{"formula": "tetragonal BeMn2OsTi4", "sg": "P4/mmm", "xc": "r2SCAN", "remark": "doubtful", "density of states within about 0.4 eV of the Fermi level [states/eV per atom]": 0.748}
{"formula": "rhombohedral Au2MgPbSn2", "sg": "R3m", "case": "Ge_{Sn} (3-fold site), with 7.14% germanium", "xc": "LDA", "density of states within about 0.4 eV of the Fermi level [states/eV per atom]": 0.389}
{"formula": "α-Mg", "case": "Si_{Mg}, with 6.25% silicon", "xc": "PBEsol", "density of states within about 0.4 eV of the Fermi level [states/eV per atom]": 0.394}
{"formula": "L12 NiPt3", "xc": "PBEsol", "density of states within about 0.4 eV of the Fermi level [states/eV per atom]": 1.451, "spin polarisation near the Fermi level [%]": -28.71, "largest spin moment on one atom [μB]": 0.687}
{"formula": "monoclinic Ir3O8Ru", "sg": "C2/m", "xc": "TPSS", "density of states within about 0.4 eV of the Fermi level [states/eV per atom]": 0.467}
{"formula": "hexagonal CrGe3La", "sg": "P6_3/mmc", "case": "Mn_{Cr}, with 25% manganese", "xc": "RPBE", "density of states within about 0.4 eV of the Fermi level [states/eV per atom]": 0.486, "spin polarisation near the Fermi level [%]": 8.15, "net spin moment of the cell [μB]": 7.357, "largest spin moment on one atom [μB]": 2.738}
{"formula": "orthorhombic Ag3Li3Sn2", "sg": "Pmm2", "case": "Sb_{Sn} (site 1 of 2), site fraction 1/8", "xc": "PBE", "density of states within about 0.4 eV of the Fermi level [states/eV per atom]": 0.266}
{"formula": "Ba2ZrNbO6", "sg": "Fm-3m", "case": "Sb substituting for Nb, 1 in 4", "xc": "PW91", "density of states within about 0.4 eV of the Fermi level [states/eV per atom]": 0.137}
{"formula": "hexagonal AsFePt", "sg": "P-62m", "xc": "r2SCAN", "density of states within about 0.4 eV of the Fermi level [states/eV per atom]": 0.699, "spin polarisation near the Fermi level [%]": -49.61, "largest spin moment on one atom [μB]": 3.038}
{"formula": "tetragonal AsNbSi", "sg": "P4/nmm", "case": "Pb_{As}, site fraction 1/8", "xc": "r2SCAN", "density of states within about 0.4 eV of the Fermi level [states/eV per atom]": 0.236}
{"formula": "1T-S2V", "xc": "r2SCAN+D3(BJ)", "density of states within about 0.4 eV of the Fermi level [states/eV per atom]": 0.606}
{"formula": "trigonal NbS2Se2W", "sg": "P3m1", "case": "Bi_{W}, site fraction 1/4", "xc": "LDA", "density of states within about 0.4 eV of the Fermi level [states/eV per atom]": 0.540}
{"formula": "fluorite-type Al2Pt", "sg": "Fm-3m", "case": "neutral V_{Pt}, 24-atom simulation cell", "xc": "r2SCAN", "density of states within about 0.4 eV of the Fermi level [states/eV per atom]": 0.368}
{"formula": "trigonal Ge5Si2Sn", "sg": "P3m1", "case": "As_{Si} (site 2 of 2), site fraction 1/8", "xc": "PBEsol", "density of states within about 0.4 eV of the Fermi level [states/eV per atom]": 0.147}
{"formula": "tetragonal AgLiTi2", "sg": "P4mm", "case": "Hf_{Ti} (next to 4 Li and 8 Ti), with 25% hafnium", "xc": "PBE", "density of states within about 0.4 eV of the Fermi level [states/eV per atom]": 0.607}
{"formula": "rhombohedral CHf2N", "sg": "R-3m", "case": "O_{N}, site fraction 1/7", "xc": "PBE", "density of states within about 0.4 eV of the Fermi level [states/eV per atom]": 0.233}
{"formula": "α-Ti", "sg": "P6_3/mmc", "xc": "r2SCAN", "density of states within about 0.4 eV of the Fermi level [states/eV per atom]": 1.062}
{"formula": "hexagonal C2HgPbTi4", "sg": "P-6m2", "case": "neutral V_{Ti} (site 1 of 2), 32-atom simulation cell", "xc": "r2SCAN", "density of states within about 0.4 eV of the Fermi level [states/eV per atom]": 0.486}
{"formula": "monoclinic Ag2Li", "sg": "P2/m", "case": "neutral V_{Ag} (next to 10 Ag and 2 Li), 24-atom simulation cell", "xc": "LDA", "density of states within about 0.4 eV of the Fermi level [states/eV per atom]": 0.280}
{"formula": "ZrSi2", "sg": "P21/m", "xc": "PBE", "density of states within about 0.4 eV of the Fermi level [states/eV per atom]": 0.244}
{"formula": "BaPd2As2", "sg": "P2/m", "case": "neutral Pd vacancy, 30-atom cell", "xc": "PBEsol", "density of states within about 0.4 eV of the Fermi level [states/eV per atom]": 0.412}
{"formula": "orthorhombic CdZn11", "sg": "Pmm2", "xc": "PBE", "remark": "doubtful", "density of states within about 0.4 eV of the Fermi level [states/eV per atom]": 0.283}
{"formula": "tetragonal Ta2W", "sg": "P4/mmm", "case": "neutral V_{W}, 24-atom simulation cell", "xc": "r2SCAN", "density of states within about 0.4 eV of the Fermi level [states/eV per atom]": 0.927}
{"formula": "A15 Cr3Si", "case": "neutral V_{Si}, 32-atom simulation cell", "xc": "LDA", "density of states within about 0.4 eV of the Fermi level [states/eV per atom]": 0.674}
{"formula": "Pd2PtCo3O6", "sg": "C2/m", "xc": "PBEsol", "density of states within about 0.4 eV of the Fermi level [states/eV per atom]": 0.297, "energy of mixing from PdCoO2 and PtCoO2 in the R-3m structure [meV/atom]": 2.225}
{"formula": "trigonal AlAs2Ga3Sb2", "sg": "P3m1", "case": "Te_{Sb} (site 2 of 2), site fraction 1/8", "xc": "LDA", "remark": "doubtful", "density of states within about 0.4 eV of the Fermi level [states/eV per atom]": 0.128}
{"formula": "rock-salt CTa", "case": "vanadium substitutional on tantalum, site fraction 1/16", "xc": "PBEsol", "density of states within about 0.4 eV of the Fermi level [states/eV per atom]": 0.334}
{"formula": "trigonal C4MoSi3", "sg": "P3m1", "case": "neutral V_{C} (site 3 of 4), 32-atom simulation cell", "xc": "PBE", "density of states within about 0.4 eV of the Fermi level [states/eV per atom]": 0.285}
{"formula": "CaCu5-type Cu5La", "xc": "RPBE", "density of states within about 0.4 eV of the Fermi level [states/eV per atom]": 0.624}
{"formula": "cubic Cu4LiY", "sg": "F-43m", "case": "neutral O_{i}, 24-atom simulation cell", "xc": "PBEsol", "density of states within about 0.4 eV of the Fermi level [states/eV per atom]": 0.435}
{"formula": "TaWC2", "sg": "Pmm2", "xc": "r2SCAN", "density of states within about 0.4 eV of the Fermi level [states/eV per atom]": 0.531}
{"formula": "cubic Ge4SiSn3", "sg": "P-43m", "case": "Ga_{Si}, site fraction 1/4", "xc": "PBE+D3(BJ)", "remark": "doubtful", "density of states within about 0.4 eV of the Fermi level [states/eV per atom]": 0.121}